gas-phase reaction SiCl(CH3)3 + Si(NH2)3 → Si(CH3)3 + SiCl(NH2)3, second reactant: a molecular model of a K centre, which is a threefold Si with an unpaired electron; surface modeled: silicon nitride / PW6B95-D3(BJ)//ωB97X-D3(BJ) (remark: not checked against measurements) / enthalpy change from reactants to products at 298 K -4.9 kJ/mol
gas-phase reaction Al(CH3CH(CH2)CH3)2(acac) → Al(CH3CH(CH2)CH3)2 + acac, acac: acetylacetonate / CCSD(T)//PBE0-D3(BJ) (remark: not checked against measurements) / molar enthalpy of reaction at 298 K 577.9 kJ/mol
gas-phase reaction InH2(OSiMe3) → InH + SiMe3(OH) / ωB97M(2)//PBE0-D3(BJ) (remark: not checked against measurements) / reaction enthalpy change, ΔH_rxn (298 K) 60.9 kJ/mol
the gas-phase reaction ZnMe(NiPr2) → ZnMe(NHiPr) + propene / ωB97M-V//PBE0-D3(BJ) (remark: not checked against measurements) / reaction enthalpy change, ΔH_rxn (298 K) 73.6 kJ/mol / Gibbs energy change on reaction at 298 K and 1 bar 14 kJ/mol / Gibbs energy change on reaction at 500 K and 1 bar -27 kJ/mol / Gibbs energy change on reaction at 700 K and 1 bar -68 kJ/mol
gas-phase reaction InMe2(NEt2) → InMe2(NHEt) + C2H4 / ωB97M-V//PBE0-D3(BJ) (remark: not checked against measurements) / reaction enthalpy change, ΔH_rxn (298 K) 73.3 kJ/mol / Gibbs energy change on reaction at 298 K and 1 bar 22 kJ/mol / Gibbs energy change on reaction at 500 K and 1 bar -15 kJ/mol / Gibbs energy change on reaction at 700 K and 1 bar -51 kJ/mol
gas-phase reaction HfCl3(O2CH) → HfHCl3 + CO2 / ωB97M-V//PBE0-D3(BJ) (remark: not checked against measurements) / reaction enthalpy change, ΔH_rxn (298 K) 176.7 kJ/mol / Gibbs energy change on reaction at 298 K and 1 bar 134 kJ/mol / Gibbs energy change on reaction at 500 K and 1 bar 104 kJ/mol / Gibbs energy change on reaction at 700 K and 1 bar 74 kJ/mol
gas-phase ligand exchange SiH3N(CH3)2 + AlI3 → SiH3I + Al(N(CH3)2)I2 / PW6B95-D3(BJ)//ωB97X-D3(BJ) (remark: not checked against measurements) / enthalpy change from reactants to products at 298 K 14.1 kJ/mol
gas-phase protolysis Co(acac)2 + N2H4 → Co(NH2NH)(acac) + Hacac, Hacac: acetylacetone (enol), acac: acetylacetonate / r²SCAN-D4//ωB97X-D3(BJ) (remark: the same calculation in ωB97M-V missed its lab check on transition metals' reaction enthalpies; a ground state's spin is unsure) / enthalpy change from reactants to products at 298 K 128.6 kJ/mol
the gas-phase reaction Al(acac)Cl2 → Al(acac)Cl + Cl, acac: acetylacetonate / r²SCAN+rVV10//PBE0-D3(BJ) (remark: not checked against measurements) / molar enthalpy of reaction at 298 K 517.7 kJ/mol
the gas-phase reaction ZnMe(NMe2) → ZnHMe + MeN=CH2 / ωB97M(2)//PBE0-D3(BJ) (remark: not checked against measurements) / reaction enthalpy change, ΔH_rxn (298 K) 106.0 kJ/mol
the gas-phase ligand exchange SiH3N(CH3)2 + Zn(C2H5)2 → SiH2(CH2CH3)(N(CH3)2) + ZnH(C2H5) / CCSD(T)//ωB97X-D3(BJ) (remark: not checked against measurements) / enthalpy change from reactants to products at 298 K -20.2 kJ/mol
the gas-phase ligand exchange Al(CH3)2Cl + SiCl4 → Al(CH3)Cl2 + SiCl3CH3 / ωB97M-V//ωB97X-D3(BJ) (remark: not checked against measurements) / enthalpy change from reactants to products at 298 K -86.3 kJ/mol / reaction Gibbs energy ΔrG at 100 °C and 1 bar -88.4 kJ/mol / reaction Gibbs energy ΔrG at 200 °C and 1 bar -89.3 kJ/mol / reaction Gibbs energy ΔrG at 300 °C and 1 bar -90.2 kJ/mol / reaction Gibbs energy ΔrG at 400 °C and 1 bar -91.1 kJ/mol
the gas-phase reaction Al(N(CH3)2)2(iPr-amd) → Al(CH3CH(CH2)NC(CH3)NCH(CH3)CH3)(N(CH3)2) + HN(CH3)2, iPr-amd: N,N'-diisopropylacetamidinate / optB88-vdW//PBE0-D3(BJ) (remark: not checked against measurements) / molar enthalpy of reaction at 298 K 211.7 kJ/mol
gas-phase reaction WF4 + NH3 → WF3(NH2) + HF / CCSD(T)//PBE0-D3(BJ) (remark: not checked against measurements) / reaction enthalpy change, ΔH_rxn (298 K) 34.5 kJ/mol
gas-phase reaction Si(CH3)3(N(CH3)2) + Si(OH)(OSiH3)3 → Si(CH3)3(OSi(OSiH3)3) + HN(CH3)2, second reactant: a molecular model of a lone silanol; surface modeled: silica / ωB97M-V//ωB97X-D3(BJ) (remark: not checked against measurements) / enthalpy change from reactants to products at 298 K -75.6 kJ/mol / reaction Gibbs energy ΔrG at 100 °C and 1 bar -64.3 kJ/mol / reaction Gibbs energy ΔrG at 200 °C and 1 bar -60.8 kJ/mol / reaction Gibbs energy ΔrG at 300 °C and 1 bar -57.1 kJ/mol / reaction Gibbs energy ΔrG at 400 °C and 1 bar -53.3 kJ/mol
the gas-phase reaction P(OiPr)3 → P(OH)(OiPr)2 + propene / CCSD(T)//PBE0-D3(BJ) (remark: not checked against measurements) / reaction enthalpy change, ΔH_rxn (298 K) 66.3 kJ/mol
the gas-phase reaction PMe3 + H2O → PMe2(OH) + CH4 / ωB97M(2)//PBE0-D3(BJ) (remark: not checked against measurements) / reaction enthalpy change, ΔH_rxn (298 K) -41.1 kJ/mol
gas-phase reaction Al(CH3CH(CH2)CH3)2(Me-amd) → Al(CH3CH(CH2)CH3)(Me-amd)(CH2) + CH3CHCH3, Me-amd: N,N'-dimethylacetamidinate / optB88-vdW//PBE0-D3(BJ) (remark: not checked against measurements) / molar enthalpy of reaction at 298 K 325.5 kJ/mol
gas-phase reaction CH3CH2CH2N(CH3)CH3 → HN(CH3)2 + CH3CHCH2 / rev-vdW-DF2//PBE0-D3(BJ) (remark: not checked against measurements) / molar enthalpy of reaction at 298 K 75.1 kJ/mol
the gas-phase abstraction SiHF3 + H → SiF3 + H2 / ωB97M-V//ωB97X-D3(BJ) / enthalpy change from reactants to products at 298 K -8.9 kJ/mol / reaction Gibbs energy ΔrG at 100 °C and 1 bar -16.8 kJ/mol / reaction Gibbs energy ΔrG at 200 °C and 1 bar -19.0 kJ/mol / reaction Gibbs energy ΔrG at 300 °C and 1 bar -21.1 kJ/mol / reaction Gibbs energy ΔrG at 400 °C and 1 bar -23.2 kJ/mol
HfF₄ + SiH₄ → Hf(SiH₃)F₃ + HF (silylation, gas phase) / r²SCAN-D4//ωB97X-D3(BJ) (remark: not checked against measurements) / enthalpy change from reactants to products at 298 K 224.5 kJ/mol
the gas-phase reaction cyclo[C(CH3)CH2CH2CH2CH] → cyclo[C(CH3)CHCH2CH2CH] + H / r²SCAN+rVV10//PBE0-D3(BJ) (remark: not checked against measurements) / molar enthalpy of reaction at 298 K 328.0 kJ/mol
gas-phase reaction In(NMe2) → InH + MeN=CH2 / ωB97M(2)//PBE0-D3(BJ) (remark: not checked against measurements) / reaction enthalpy change, ΔH_rxn (298 K) 148.0 kJ/mol
gas-phase reaction Al(CH3CH(CH2)CH3)2(EtCp) → Al(CH3CH(CH2)CH3)(EtCp) + CH3CH(CH2)CH3 / CCSD(T)//PBE0-D3(BJ) (remark: not checked against measurements) / molar enthalpy of reaction at 298 K 310.6 kJ/mol
protonolysis reaction SiHCl₃(g) + (CH₃)₃CNH₂(g) → SiCl₃NHC(CH₃)₃(g) + H₂(g) / PW6B95-D3(BJ)//ωB97X-D3(BJ) / enthalpy change from reactants to products at 298 K -67.8 kJ/mol
the gas-phase ligand exchange In(CH3)3 + Al(C2H5)3 → In(C2H5)(CH3)2 + Al(C2H5)2(CH3) / PBE0-D3(BJ)//ωB97X-D3(BJ) (remark: not checked against measurements) / enthalpy change from reactants to products at 298 K -2.2 kJ/mol
gas-phase reaction Hf(CH3)2Cp2 → Hf(CH3)Cp2 + CH3 / ωB97M(2)//PBE0-D3(BJ) (remark: not checked against measurements) / molar enthalpy of reaction at 298 K 290.3 kJ/mol
gas-phase reaction ZnH(OtBu) → ZnH(OH) + Me2C=CH2 / ωB97M-V//PBE0-D3(BJ) (remark: not checked against measurements) / reaction enthalpy change, ΔH_rxn (298 K) 55.9 kJ/mol / Gibbs energy change on reaction at 298 K and 1 bar 6 kJ/mol / Gibbs energy change on reaction at 500 K and 1 bar -29 kJ/mol / Gibbs energy change on reaction at 700 K and 1 bar -64 kJ/mol
gas-phase reaction MoO2Br → MoOBr + O / ωB97M(2)//PBE0-D3(BJ) (remark: not checked against measurements) / molar enthalpy of reaction at 298 K 624.3 kJ/mol
gas-phase reaction In(OEt) → InH + MeCHO / CCSD(T)//PBE0-D3(BJ) (remark: not checked against measurements) / reaction enthalpy change, ΔH_rxn (298 K) 162.9 kJ/mol
gas-phase reaction CoCp(CO)2 + Si(NH2)4 → Co(NHSi(NH2)3)(CO)2 + CpH, second reactant: a molecular model of an amino group; surface modeled: silicon nitride / r²SCAN-D4//ωB97X-D3(BJ) (remark: not checked against measurements; the new group bends back onto the metal, which a surface may not allow; a ground state's spin is unsure) / enthalpy change from reactants to products at 298 K 140.5 kJ/mol
gas-phase abstraction pathway from RuF₅ + SiH₃ to RuF₄ + SiH₃F / CCSD(T)//ωB97X-D3(BJ) (remark: the same calculation in ωB97M-V missed its lab check on transition metals' reaction enthalpies) / enthalpy change from reactants to products at 298 K -396.0 kJ/mol